PET-OMat-S (machine-learned potential) run on ordered In0.625Al0.375As in Cm, neutral vacancy on the In sublattice (site 2 of 5), 32-atom simulation cell, with respect to the elemental phases finished: ΔE_f = 3.0 eV